{"compound": "aqueous conversion of [Hf(C6H4NO2)(OH)(H2O)5]²⁺ (dodecahedral, singlet, ligand bound by 1 carboxyl O and 1 ring N) to [Hf(C6H4NO2)(OH)(H2O)4]²⁺ (pentagonal bipyramidal, singlet, ligand bound by 1 carboxyl O and 1 ring N)", "system": "balanced by liquid water; ligand, in any protonation state: picolinate", "method": "ωB97M-V/SMD//B3LYP-D4 with 12 explicit outer waters and a learned potential's vibrations", "remark": "not checked against measurements; unsure by about 10 kJ/mol", "standard Gibbs free energy change at 25 °C [kJ mol⁻¹]": 9.0}
{"compound": "clean NiAl(110) surface", "system": "ordered monolayer of the sulfonic acid C4H10O3S (R-SO3H → RSO3* + ½ H2, R = butyl), 4.33 molecules per nm², 1 per cell", "method": "rev-vdW-DF2", "total number of gauche linkages in the tails [per cell]": 0, "mean molecule–substrate bond count [per molecule]": 2, "mean d(O_mol–Al_surf) [Å]": 1.92}
{"compound": "loss of one Cl atom from adsorbed WCl₃ to the W(110) surface, leaving WCl₂* and Cl*", "method": "harmonic transition-state theory on optB88-vdW//rev-vdW-DF2", "remark": "the same calculation in rev-vdW-DF2 missed its lab check on barriers; the saddle is mainly another motion than the bond's breaking", "log10 k_fwd (s⁻¹) at 200 °C": 8.5, "log10 k_fwd (s⁻¹) at 300 °C": 9.3, "log10 k_fwd (s⁻¹) at 400 °C": 9.8, "log10 of the reverse rate constant in s⁻¹ at 300 °C, per site at unit coverages": 2.1}
{"compound": "amorphous ternary oxide containing gallium and zinc in a mole ratio of 1 to 5", "system": "O atom (neighbours Zn at 1.98 Å (which has 4 O), Zn at 2.02 Å (4 O), Zn at 2.10 Å (3 O), Zn at 2.16 Å (4 O), Zn at 2.30 Å (4 O); 2.86 Å from the defect) at an O vacancy (charge 0; the missing O was bonded to 4 Zn; nearest metals Zn at 1.5 Å, Zn at 1.5 Å, Zn at 1.9 Å, Zn at 2.4 Å and Zn at 3.4 Å)", "method": "DFT-r2SCAN", "remark": "such values missed their lab check; a learned potential made the glass", "¹⁷O quadrupolar coupling constant C_Q [MHz]": -1.72, "quadrupolar asymmetry parameter η_Q": 0.74}
{"compound": "(101) surface of α-cristobalite SiO₂ bearing 2.4 trimethylsiloxy and 2.4 OH groups per nm²", "system": "etch step (*O)Si(CH3)3 + HF(g) + HF(g) → (*O)SiF(CH3)2 + CH4(g) + HF(g) (HF replacing CH3, with a second HF as the proton's relay), 1.63 nm² cell", "method": "transition-state theory on rev-vdW-DF2//r²SCAN+rVV10", "remark": "r2SCAN+rVV10 missed its lab check on barriers; a higher saddle may lie on the way", "base-10 logarithm of the forward rate constant in s⁻¹ at 25 °C, with the adsorbed state as the initial state": -17.6, "base-10 logarithm of the forward rate constant in s⁻¹ at 250 °C, with the adsorbed state as the initial state": -4.6, "base-10 logarithm of the forward rate constant in s⁻¹ at 600 °C, with the adsorbed state as the initial state": 2.3}
{"compound": "P-4m2 phase of InAlP₂ with carbon substituted for 6.25% of its aluminum atoms (6.8×10²⁰ dopants per cm³)", "system": "ordered alloy, periodic array of neutral dopants, at the undoped r2SCAN lattice, site symmetry m, no spin-orbit coupling", "method": "DFT-r2SCAN", "remark": "not checked against measurements; another form is close in energy, and other methods may prefer it", "calculated ⟨E_IB⟩ − E_V of the lowest minority-spin gap impurity band [eV]": 1.39, "calculated lower band edge of the lowest impurity band in the minority-spin channel inside the gap, above the valence-band top [eV]": 1.28, "calculated E_IB,top − E_VBM for the lowest minority-spin in-gap impurity band [eV]": 1.45, "filling of the lowest minority-spin dopant-induced band in the energy gap [%]": 0.0, "localization on C of the lowest minority-spin impurity band in the gap [%]": 31, "lowest minority-spin in-gap IB weight on C's neighbors [%]": 17}
{"compound": "GaAl₃P₄", "space_group": "P4̄3m, no. 215", "system": "cerium-for-aluminum substitution, an ordered alloy, with the pure elements as reservoirs", "method": "DFT-HSE06", "remark": "a hybrid suits this metal reservoir poorly; not checked against measurements", "midgap formation energy [eV]": 0.01, "most stable charge state with the Fermi level at midgap [e]": 0.00, "formation energy in the +1 charge state with the Fermi level at the valence band maximum [eV]": -0.04, "formation energy in the 0 charge state with the Fermi level at the valence band maximum [eV]": 0.01}
{"compound": "bare Ge(100), with buckled dimers (p(2×2))", "system": "N atom (in C8H24N4Ta; bonded to 2 C and Ta; N-C 1.44 to 1.46 Å, N-Ta 2.00 Å; one of 3 alike) of reacted Ta(NMe2)5 (split into C8H24N4Ta (on Ge) and C2H6N (on Ge)), coverage 0.78 per nm²", "method": "HSE06 ΔSCF on r²SCAN+rVV10 geometries", "remark": "its lab check passed, but had no case like this; other products may be lower", "N 1s binding energy (referenced to the vacuum level of the adsorbate-free surface, calibrated to one measured line) [eV]": 403.03}
{"compound": "anatase TiO₂", "system": "aluminum-for-titanium substitution, net spin 1 μB at charge 0 and 0 μB at charge -1", "method": "r²SCAN + one-dimensional multiphonon theory with HSE06 coupling", "remark": "the same atoms are lower as another defect; other routes probably dominate; such values missed their lab check badly, and real capture can be far faster", "electron capture cross-section σ_n at 300 K via direct multiphonon emission, defect charge q = 0 before capture [cm²]": 9e-21}
{"compound": "amorphous phase of In-Ga-Zn-O with 2:1:3 cation stoichiometry", "system": "O atom (bonded to 2 In, 1 Ga and 1 Zn; to 2 In, 1 Ga and 2 Zn without the defect; 3.39 Å from the defect) at interstitial H (charge -1; as a hydroxyl; nearest metals Zn at 2.4 Å, Zn at 2.5 Å, Ga at 2.5 Å, In at 2.8 Å and Ga at 3.0 Å)", "method": "HSE06 on r²SCAN geometries", "remark": "such values missed their lab check; a learned potential made the glass; metals trap two of the electrons, and in HSE06 such forms are almost never as stable as charge +1; includes a lasting rearrangement of the glass", "¹⁷O quadrupolar coupling constant C_Q [MHz]": 0.66}
{"compound": "BN", "space_group": "F4̄3m, no. 216", "system": "pair made of a sulfur-for-nitrogen substitution and a hydrogen interstitial defect, charge +1, spin 1/2, about Cs symmetry, nucleus: B with 1 H at 1.34 Å, 2 N at 1.46 Å and 1 S at 1.72 Å, with the most spin", "method": "DFT-HSE06", "remark": "this charge is never the stable one", "¹¹B quadrupolar coupling constant C_Q [MHz]": 1.09, "electric field gradient asymmetry parameter": 0.34, "net unpaired spin inside the atomic Voronoi polyhedron [electrons]": 0.388, "PAW-sphere s spin population of the atom [electrons]": 0.025, "p-orbital spin population in the atom's PAW sphere [electrons]": 0.334}
{"compound": "Ti-alloyed polar Pca2₁ Hf₀.₅Zr₀.₅O₂ with Ti on 12.5% of cation sites", "system": "(111) film at 0% biaxial strain, one quasi-random Hf14Zr14Ti4O64 cell, uniform polarization reversal with oxygen crossing the cation planes, through Pbcm", "method": "HSE06 on r²SCAN+rVV10 geometries", "calculated VBM–CBM gap (at the transition state) [eV]": 4.63}
{"compound": "homogeneous gas-phase protolytic reaction between VOCl₃ and HCOOH producing VO(HCOO)Cl₂ and HCl", "method": "CCSD(T)//ωB97X-D3(BJ)", "remark": "the same calculation in ωB97M-V missed its lab check on transition metals' reaction enthalpies", "H(products) − H(reactants) at 298 K [kJ mol⁻¹]": 17.2}
{"compound": "zinc blende SiGe", "system": "pair made of a phosphorus-for-germanium substitution and a missing silicon atom, an ordered alloy, net spin 2 μB at charge -1 and 1 μB at charge -2", "method": "r²SCAN + one-dimensional multiphonon theory with HSE06 coupling", "remark": "the spin is unsure; such values missed their lab check badly, and real capture can be far faster", "electron capture cross-section σ_n at 300 K via direct multiphonon emission, defect charge q = -1 before capture [cm²]": 2.5e-16}
{"compound": "[Ag(C₃H₄N₂)₂]+ in water", "system": "linear, singlet, ligand bound by 2 ring N, protonated at ring N ×2; ligand, in any protonation state: imidazole", "method": "ωB97M-V/SMD//B3LYP-D4 with 12 explicit outer waters", "total IAO charge on the outer water molecules [e]": 0.13}
{"compound": "bare Mo(110) surface", "system": "one impact of a neutral 25 eV H atom, incident along the normal, on a line that passes 0.87 Å from Mo at the top and 0.84 Å from Mo 2.1 Å below the top, slab at 0 K, depths below the host's highest atom, negative above it", "method": "r²SCAN molecular dynamics", "remark": "one trajectory, not a mean; leaves out the loss to the electrons, which may be larger", "projectile's kinetic energy 0.1 fs into the simulation [eV]": 25.67, "projectile's kinetic energy 1 fs into the simulation [eV]": 26.79, "projectile's kinetic energy 1.9 fs into the simulation [eV]": 27.34, "projectile's kinetic energy 2.8 fs into the simulation [eV]": 23.51, "projectile's kinetic energy 3.8 fs into the simulation [eV]": 20.03, "projectile's kinetic energy 4.7 fs into the simulation [eV]": 25.90}
{"compound": "GaN", "space_group": "P6₃mc, no. 186", "system": "Sn_Ga at a perfect a-type screw dislocation in the basal plane, Burgers vector 1/3⟨11-20⟩, line along ⟨11-20⟩, core structure: shuffle set, in the middle of a six-membered ring, one defect per 12.7 Å of line", "method": "DFT-r2SCAN", "nearest-neighbour distance of Sn in the bulk, charge state +1 [Å]": 2.04, "Löwdin charge of Sn in the bulk, charge state +1 [e]": 1.46}
{"compound": "the reaction SiH2I2* → SiH2I* + I* on Si-terminated TaSi2(10-12) precovered with 7.9 CH3 per nm²", "system": "1.53 nm² cell", "method": "rev-vdW-DF2", "remark": "this method missed its lab check on clean surfaces' barriers; the surface itself rearranges; an adsorbed state may be short-lived; the layer rearranges into a higher form than its reference, and a lower one may exist; the layer has a lower arrangement that the search missed; a lower path, on which other bonds change too, may exist; the barrier may be too low, as DFT didn't follow the whole path", "E_a,rev (from separately adsorbed products) [eV]": 2.60}
{"compound": "ZrSiO₄", "space_group": "I4₁/amd, no. 141", "system": "fluorine-for-oxygen substitution, charge 0, spin 1/2, about Cs symmetry, nucleus: Si with 4 O at 1.62 to 1.63 Å, 3.54 Å from the atom with the most spin", "method": "PBEsol on HSE06 geometries", "remark": "this charge is never the stable one", "net unpaired spin inside the atomic Voronoi polyhedron [electrons]": 0.002}
{"compound": "Cu", "space_group": "Fm3̄m, no. 225", "system": "(111) cleavage through a layer of substitutional Bi on Cu sites, 18.09 Bi per nm² or 1 per primitive cell of the plane, neutral cell, cut between atomic planes 2.06 Å apart", "method": "DFT-r2SCAN", "remark": "not checked against measurements; the guests by themselves already part the crystal", "Griffith work of fracture after relaxation (both fracture surfaces together) [J m-2]": 0.953}
{"compound": "zinc-blende GaAs", "space_group": "F-43m", "system": "O on As's site, net spin 1 μB at charge 0 and 0 μB at charge -1", "method": "HISS", "remark": "one charge is never the lowest (negative U); one vibration describes it poorly; from an extrapolated curve; such barriers missed their lab check, and real ones can be far lower", "Marcus-theory energy barrier to electron capture, initial charge 0 [eV]": 0.02, "classical hole capture barrier at charge -1 from the configuration coordinate diagram [eV]": 0.00, "ΔE_b for h⁺ capture (Marcus), initial charge state -1 [eV]": 0.03}
{"compound": "CH₃CHCHC(CH₃)O on the Al/Cu-terminated η2-CuAl(001) surface, with a the longest and b the shortest cell axis", "method": "detailed balance with unit sticking on r²SCAN+rVV10//rev-vdW-DF2", "remark": "the same calculation in rev-vdW-DF2 missed its lab check on binding energies", "log10 of the thermal desorption rate constant k_des in s⁻¹ at 200 °C": -12.3, "log10 of the thermal desorption rate constant k_des in s⁻¹ at 300 °C": -6.8, "log10 of the thermal desorption rate constant k_des in s⁻¹ at 400 °C": -3.0}
{"compound": "gaseous SbCl2(OSiMe3)", "system": "name: dichloro(trimethylsiloxo)antimony", "method": "binary-encounter-Bethe (BEB) theory on Hartree-Fock orbitals with an ωB97M-V threshold", "remark": "not checked against measurements", "electron energy at the ionization cross section maximum [eV]": 72}
{"compound": "4H-SiC", "system": "rhodium interstitial defect, 4H polytype, charge 0, spin 1/2, about C1 symmetry, nucleus: C with 4 Si at 1.81 to 2.03 Å and 1 Rh at 2.18 Å, 3.34 Å from the atom with the most spin", "method": "DFT-HSE06", "isotropic ¹³C hyperfine coupling constant [MHz]": 2.44, "dipolar part of the ¹³C hyperfine interaction, (A∥ − A_iso)/2 [MHz]": 3.70, "net unpaired spin inside the atomic Voronoi polyhedron [electrons]": 0.035, "PAW-sphere s spin population of the atom [electrons]": 0.001, "p-orbital spin population in the atom's PAW sphere [electrons]": 0.018}